DFT results

monoclinic O9 V2 Zn4 (space group No. 4)
functional: r2SCAN+U with the gap of HSE06, with independent particles
optical constant k of the film at 365 nm: 0.00
Re(ñ) of the film at 365 nm: 2.27

CsMnH3 (space group R-3m)
functional: r2SCAN with independent particles and HSE06's gap, where absorption reaches 1 per μm
remark: 0.39 eV above the gap
optical absorption edge taken at α = 1 μm⁻¹: 2.42 eV

GeAs2Te4 (space group R-3m)
functional: r2SCAN+rVV10
crystallographic density Dx: 6.32 g/cm³
E_coh per atom: 2.89 eV per atom
measured: density 6.26 g/cm³ (trigonal, X-ray density)

SrAg4Si2 (space group Cmmm)
functional: r2SCAN meta-GGA
E_f: -0.19 eV per atom

CuPt-ordered GaAlAs2 (space group No. 160), temperature: 300, mass of: Al, mass: 37.4
functional: Boltzmann equation in the hybrid HSE06, with Al's mass set to 37.4
HSE06 Boltzmann-transport mean phonon thermal conductivity at 300 K with mass substitution on one element: 43.14 W/m·K
lattice thermal conductivity along the most conductive direction at 300 K from the Boltzmann transport equation (HSE06, atomic mass of one element changed): 45.31 W/m·K
lattice thermal conductivity along the least conductive direction at 300 K (BTE, HSE06, atomic mass of one element changed): 38.81 W/m·K
ratio of maximum to minimum directional lattice thermal conductivity at 300 K from the Boltzmann transport equation with HSE06 and a modified atomic mass for one element: 1.17
average isotopically pure lattice thermal conductivity at 300 K (BTE, HSE06, atomic mass of one element changed): 43.85 W/m·K
average fractional linewidth Γ/ω at T = 300 K from the HSE06 phonon BTE with a fictitious mass for one atomic species: 0.35 %

Bi3Te2Se2 (space group R-3m), gap: HSE06, wavelength: 215, period: 100, width: 30, height: 150
functional: Meep, on r2SCAN
WGP extinction ratio at λ = 215 nm: 5.2 dB
transmittance of the wire-grid polarizer at 215 nm: 24 %

Mn3Ir5 (space group Cmmm)
functional: r2SCAN meta-GGA
crystallographic density Dx: 16.97 g/cm³
E_hull (compound itself excluded from the hull): 37 meV atom⁻¹
E_coh per atom: 5.99 eV per atom
density of states at the Fermi level: 0.77 per eV per atom

Ti2V3C5 (space group C2/m)
functional: r2SCAN meta-GGA
V/N: 9.4 Å³ per atom